optB88-vdW//r2SCAN+rVV10 gives the reaction HfCp(OMe)3 → Hf(C5H5)(OMe)2* + OMe* (HfCp(OMe)3 = (cyclopentadienyl)trimethoxohafnium) at a full inhibitor layer of butanethiol (bound by BuSH → C4H9S* + ½ H2; 5.7 per nm²) on bare Ru(0001) (1.57 nm² cell) (remark: not checked against measurements; a structure isn't fully relaxed; from a constrained structure, not a true saddle) a saddle-point energy relative to the isolated reactants of 5.85 eV, a barrier height measured from the adsorbed state of 6.56 eV and an increase in TS energy caused by the inhibitor, relative to the uninhibited surface, each at its best site of 7.78 eV.
a collision-limit estimate on CCSD(T)//PBE0-D3(BJ) gives the gas-phase reaction SiF4(NHMe2) → SiF4 + HNMe2 (remark: not checked against measurements) an upper limit of log10 k∞ (k∞ in s⁻¹) at 200 °C of 12.8.
rev-vdW-DF2 gives a cluster of 3 Mo atoms on the bare (010) surface of α-MoO3 (lowest form found, unreacted with the surface) (remark: the same calculation in r2SCAN+rVV10 missed its lab check; an atom lies within the surface) a ΔE for detaching one adatom to infinite separation on the surface of -0.09 eV.
r2SCAN-D4/SMD//B3LYP-D4 gives Si–N bond cleavage in the silicon nitride cluster model Si(NHSiH3)2F-NHSiH3 by two HF molecules in aqueous solution (3 further explicit waters, etchant at 1 mol/L, its parts already together, associative path) (remark: this method missed its lab check; the change with temperature is unreliable; ωB97M-V's Si-N barriers are far below those from measured etch rates) a log10 of the Eyring rate constant per bond (s⁻¹) at 80 °C and 1 M preassociated etchant of 5.2.
B2GP-PLYP-D3(BJ)//ωB97X-D3(BJ) predicts that the gas-phase dissociative electron attachment e⁻ + VO(OiPr)3 → V(OiPr)3⁻ + O (remark: not checked against measurements) has a thermochemical reaction threshold ΔE(0 K) of 6.27 eV.
transition-state theory on optB88-vdW//r2SCAN+rVV10 gives the reaction O-H* + Hf(NMe2)4 → O-Hf(NMe2)3* + HNMe2 (Hf(NMe2)4 = tetrakis(dimethylamido)hafnium) at a full inhibitor layer of acetic acid (bound by AcOH + OH* → C2H3O2* + H2O; 5.4 per nm²) on amorphous Al2O3 with 7.2×10¹⁴ OH/cm² (1.11 nm² cell, gas at 10 Pa) (remark: not checked against measurements; a surface atom is drawn up, over an unknown barrier; one patch of a glass that a learned potential made; the reference layer relaxed to a lower form; the slab has a lower form; with estimated vibrations) a log10 of the backward rate constant (s⁻¹) at 250 °C of 7.6.
detailed balance with unit sticking on RPBE//rev-vdW-DF2 gives NO on Co(0001) (remark: the same calculation in rev-vdW-DF2 missed its lab check on binding energies) a log10(k_d/s⁻¹) for desorption at 200 °C of -3.1, a log10(k_d/s⁻¹) for desorption at 300 °C of 0.3 and a log10(k_d/s⁻¹) for desorption at 400 °C of 2.7.
r2SCAN-D4//ωB97X-D3(BJ) predicts that the gas-phase dissociative ionization e⁻ + FeCpCl(CO)2 → FeCpCl(CO)⁺ + CO + 2 e⁻ (remark: not checked against measurements) has a thermochemical reaction threshold ΔE(0 K) of 8.98 eV.
vdW-DF2 gives the TMIn precursor adsorbed on a bare (110)-oriented NiAl substrate (coverage 1.08 per nm², reacted: split into InC2H6 (on Al and Ni) and CH3 (on Al and Ni), 1 In-C bond opened) a closest bonding distance of adsorbate C to surface Al of 2.03 Å.
RPBE//r2SCAN+rVV10 predicts that the reaction GeH4(g) → GeH3* + H* (dissociative adsorption) at the two atoms of one dimer (bare Si and bare Si) on clean Si(001)-(2×1) (2.36 nm² cell) (remark: r2SCAN+rVV10 missed its lab check on barriers) has a ΔE‡ (from the adsorbed state) of 0.34 eV, an energy of the transition state above the separated reactants of 0.30 eV and an energy barrier of the reverse step of 2.07 eV.
PW6B95-D3(BJ)//ωB97X-D3(BJ) predicts that the homogeneous gas-phase ligand metathesis NbCl5 + SiH3N(CH3)2 → Nb(N(CH3)2)Cl4 + SiH3Cl (remark: not checked against measurements) has an enthalpic barrier at 298 K from infinitely separated reactants along the singlet reaction path of 7.8 kJ mol⁻¹.
HSE06 on r2SCAN geometries predicts that an In atom (bonded to 6 O at 2.06 to 2.41 Å) (the lower in coupling of 2 such) in amorphous In-Ga-Zn oxide (In:Ga:Zn = 3:2:1) (defect-free, quenched sample 2) (remark: such values missed their lab check, which had only other elements; a learned potential made the glass) has a QCC C_Q for In-115 of -228 MHz.
PBEsol gives randomly placed Si atoms on W sites in W2N (I41/amd) (3.1 per 100 lattice sites, or 5% of the W sites) (remark: many defects may have changed form on relaxing) a typical nearest-neighbor distance d(Si–Si) of 3.74 Å, a typical separation of Si from its nearest N neighbour of 1.81 Å, a typical separation of Si from its nearest W neighbour of 2.47 Å, a typical nearest-neighbor distance d(N–N) of 2.80 Å, a typical separation of N from its nearest W neighbour of 2.09 Å and a typical nearest-neighbor distance d(W–W) of 2.72 Å.
optB88-vdW//r2SCAN+rVV10 predicts that the reaction O-[C8H11O2Si]* + Hf(NMe2)4 → O-Hf(NMe2)3* + [C8H11O2Si]NMe2* (Hf(NMe2)4 = tetrakis(dimethylamido)hafnium) at a full inhibitor layer of trimethoxy(phenyl)silane (bound by SiPh(OMe)3 + H* → SiC8H11O2* + CH4O; 2.5 per nm²), less one molecule per cell, on amorphous HfO2 with 6.7×10¹⁴ OH/cm² (1.19 nm² cell) (remark: not checked against measurements; an unconfirmed saddle; one patch of a glass that a learned potential made; the reference layer relaxed to a lower form) has a saddle-point energy relative to the isolated reactants of 0.23 eV and a barrier height measured from the adsorbed state of 1.48 eV.
RPBE on rescaled r2SCAN geometries predicts that a free-standing 1.64 nm diameter [100] nanowire of TaAs (I41md) (42 atoms per repeat, as Ta21As21) (remark: partly reconstructed from the ideal cut; functionals differ widely on its moments; its moments gain little, and may vanish with more k-points) has a highest atom-resolved magnetic moment of 0.11 μ_B, a minimum local magnetic moment (negative if antiparallel to the largest) of -0.02 μ_B and a Σμ_i over all atoms in the 42-atom cell of 0.24 μ_B.
HSE06 ΔSCF on r2SCAN geometries predicts that N on C's site next to Si on C's site in C (Fd-3m) (charge +1, atom: C with 3 C at 1.52 to 1.55 Å and 1 N at 1.54 Å, 1.5 Å from the defect) (remark: such values missed their lab check) has a C 1s core-level binding energy shift from the defect-free crystal of 2.32 eV.
r2SCAN+rVV10 gives the reaction EtOH → OEt* + H* (by O-H scission; EtOH = ethanol) on Cu2O(100) with 5.6 bridging OH per nm² (a model of copper's native oxide) (1.43 nm² cell) (remark: this method missed its lab check on barriers) a barrier height measured from the adsorbed state of 0.67 eV and a saddle-point energy relative to the isolated reactants of -0.11 eV.
ωB97M-V//ωB97X-D3(BJ) predicts that gaseous InBr2I (name: dibromoiodoindium) has an In 5s AO contribution to the excess-electron MO (optimized anion) of 36 %, a Br 4p AO contribution to the excess-electron MO (optimized anion) of 23 %, an In 5p AO contribution to the excess-electron MO (optimized anion) of 19 %, an I 5p AO contribution to the excess-electron MO (optimized anion) of 16 %, a contribution from outside the free atoms' occupied shells to the extra electron's orbital in the optimised anion of 6 % and a √⟨r²⟩ of the excess-electron orbital at the anion's equilibrium structure of 2.4 Å.
r2SCAN predicts that substitutional phosphorus on the oxygen site in β-gallium sesquioxide (#12) (charge -1, on the O site with 3 Ga at 1.84 to 1.94 Å) has a Ga Bader charge (one atom, 3.2 Å from the defect center) of 1.99 e, an O Bader charge (one atom, 3.3 Å from the defect center) of -1.30 e and an O Bader charge (one atom, 3.4 Å from the defect center) of -1.31 e.
r2SCAN with half a core hole predicts that an O atom (neighbours Ga at 1.93 Å (which has 4 O), Zn at 2.00 Å (4 O), Zn at 2.00 Å (4 O), In at 2.51 Å (5 O); 2.87 Å from the defect) at an O vacancy (charge +2; the missing O was bonded to 1 In and 2 Zn; nearest metals In at 2.3 Å, Zn at 2.6 Å, Zn at 2.9 Å, Zn at 2.9 Å and Zn at 3.1 Å) in non-crystalline In–Ga–Zn oxide with [In]:[Ga]:[Zn] = 1:3:6 (remark: such values missed their lab check; a learned potential made the glass) has a change in oxygen K-edge X-ray absorption onset energy from that of the same atom without the defect of -0.69 eV and a ΔE_centroid (O K-edge XAS, relative to the same atom without the defect) of -0.22 eV.
PBEsol on HSE06 geometries predicts that substitutional chlorine on the oxygen site in monoclinic zirconium(IV) oxide (#14) (charge +2, spin 1/2, on the O site with 3 Zr at a mean 2.09 Å, about C1 symmetry, nucleus: Zr with 7 O at 2.05 to 2.31 Å, 2.15 Å from the atom with the most spin) (remark: this charge is never the stable one; the isotropic part lacks core polarization) has a ⁹¹Zr anisotropic hyperfine coupling constant b (A∥ = a + 2b) of 0.34 MHz.
r2SCAN+rVV10//rev-vdW-DF2 gives the reaction Mo(NH2)Cl2* → MoCl2* + NH2* on Mo/N-terminated β-Mo2N(001) (remark: the same calculation in rev-vdW-DF2 missed its lab check) an intrinsic activation energy of the surface step, from the adsorbed reactant of 0.73 eV.
r2SCAN-D4/SMD//B3LYP-D4 gives the aqueous cleavage of the Si-N bond of SiF2-NH in the ring SiF2NH(SiH2NH)2 (a cluster model of silicon nitride) by HF2⁻ (3 further explicit waters, etchant at 1 mol/L, associative path) (remark: this method missed its lab check) a ΔG(separated reactants → product complex) at 25 °C of -79.5 kJ mol⁻¹.
HSE06 predicts that wurtzite-structure GaN containing 12.5 at.% zinc and 4.17 at.% tungsten relative to total cations (stress-free, one quasi-random Ga40Zn6W2N48 cell) (remark: not checked against measurements) has a thickness-mode electromechanical coupling coefficient kt² of 1.3 %.
ωB97M-V/SMD//B3LYP-D4 with 12 explicit outer waters gives [Ti(H3SiO4)(OH)(H2O)4]²⁺(aq) (octahedral, singlet, ligand bound by 1 O, protonated at O ×3; ligand, in any protonation state: silicate) a Σq_IAO(outer H2O) of 0.86 e.
HSE06 + Boltzmann transport with a constant mean free path gives BaAg2Sn2 (#139) (r2SCAN structure) (remark: not checked against measurements) a transverse orbital magnetoresistance ratio averaged over three axes for field times mean free path of 100 T nm of 0.85 %, a transverse orbital magnetoresistance ratio averaged over three axes for field times mean free path of 1000 T nm of 26 %, an orbital Δρ/ρ (B ∥ I, three-axis average, Bℓ = 100 T nm) of 0.27 % and an orbital Δρ/ρ (B ∥ I, three-axis average, Bℓ = 1000 T nm) of 9.3 %.
harmonic transition-state theory on r2SCAN+rVV10//rev-vdW-DF2 predicts that *RhCl(CO)2 + *H → *Rh(CO)2 + *HCl on the mixed Al/Rh-terminated RhAl(110) surface (remark: the same calculation in rev-vdW-DF2 missed its lab check on barriers; only an estimate, as no saddle converged) has a log10 of the forward reaction rate per site in s⁻¹ at unit coverages and 200 °C of -6.6, a log10 of the forward reaction rate per site in s⁻¹ at unit coverages and 300 °C of -3.0, a log10 of the forward reaction rate per site in s⁻¹ at unit coverages and 400 °C of -0.4 and a log10 of the reverse rate constant in s⁻¹ at 300 °C, per site at unit coverages of 3.9.
scalar-relativistic Hartree-Fock gives a neutral S atom interacting with a neutral Pd atom in vacuum (lowest electronic state found, relative to the separate atoms) (remark: not checked against measurements) a pair interaction energy at an interatomic distance of 0.25 Å of 7923.3 eV, a pair interaction energy at an interatomic distance of 0.3 Å of 5258.3 eV, a pair interaction energy at an interatomic distance of 0.35 Å of 3656.2 eV, a pair interaction energy at an interatomic distance of 0.4 Å of 2553.7 eV, a pair interaction energy at an interatomic distance of 0.45 Å of 1827.0 eV and a pair interaction energy at an interatomic distance of 0.5 Å of 1343.0 eV.
r2SCAN with HSE06 band edges gives a platinum interstitial defect in quartz (silicon(IV) oxide) (#154) (remark: a lower state may be missing) a ZPL of the conduction-band-to-defect transition (initial charge state +1) of 4.34 eV, a relaxation energy for electron capture in charge state +1 of 1.48 eV, an average phonon energy for electron capture in charge state +1 of 62 meV, a configuration-coordinate crossing-point barrier for electron capture by the +1 charge state of 1.39 eV and an emission FWHM at 300 K for electron capture in charge state +1 of 0.78 eV.
harmonic transition-state theory on rev-vdW-DF2 predicts that the reaction Ir(MeCp)(cod)* → Ir(cyclo[C(CH2)CHCHCHCH])(cod)* + H* on Ir(111) precovered with 1.2 (MeCp) per nm² (1.61 nm² cell, cod: 1,5-cyclooctadiene) (remark: this method missed its lab check on clean surfaces' barriers; any barrier to entering the layer is left out; may be too fast, as any rise to the separated fragments isn't counted) has a log10 of the reactive sticking coefficient at 300 °C, neglecting site blocking by the layer of -2.1.
PBEsol on HSE06 geometries gives substitutional manganese on the gallium site in gallium mononitride (charge +2, spin 1, about C3v symmetry, nucleus: Ga with 4 N at 1.94 to 1.95 Å, 5.51 Å from the atom with the most spin, mean of 3 alike) (remark: the isotropic part lacks core polarization) a ⁶⁹Ga isotropic hyperfine coupling of 0.67 MHz and an axial hyperfine coupling constant b of ⁶⁹Ga (with A∥ = a + 2b) of 0.10 MHz.
rev-vdW-DF2 gives the reaction Mo((CH3)3CN)* → Mo* + (CH3)3CN* on Si-terminated Mo5Si3(110) (remark: the saddle has no imaginary mode on a rigid slab) a molybdenum-nitrogen distance in the activated complex (bond being broken) of 3.45 Å, a net QTAIM charge on the adsorbate in the transition state of -0.77 e and a zero-point energy contribution to the forward activation barrier of -0.02 eV.